boron phosphide stacked AbA Ca on WSSe whose Se, W and S planes run from the bottom up, stacking order: bottom → top, anions: uppercase, in-plane lattices: strained to match by HSE06 on r2SCAN+rVV10 geometries (remark: not checked against measurements) -> energy of the valence band top at K measured from the vacuum level above -5.493 eV, share of the VBM partial charge density in layer 1 from the bottom 6 %, share of the VBM partial charge density in layer 2 from the bottom 94 %, E_CBM at K w.r.t. the vacuum above the top surface -4.099 eV, layer-projected weight of the conduction band minimum (CBM) on layer 1 from the bottom 4 %, layer-projected weight of the conduction band minimum (CBM) on layer 2 from the bottom 96 %
3-layer stack of α-In2Se3-type Ga2Se3 (fourfold side up) in AcBbA BaCcB CbAaC stacking, stacking written from the bottom layer up, anion sites capitalized by r2SCAN+rVV10 (remark: not checked against measurements; rough, as the gap is nearly or fully closed) -> Ev relative to the top-surface vacuum level (maximum at k = 0.32 × ΓM from Γ) -3.689 eV, share of the VBM partial charge density in layer 1 from the bottom 100 %, share of the VBM partial charge density in layer 2 from the bottom 0.00 %, share of the VBM partial charge density in layer 3 from the bottom 0.00 %, conduction band edge at M with respect to the vacuum level above the slab -3.678 eV, layer-projected weight of the conduction band minimum (CBM) on layer 1 from the bottom 0.00 %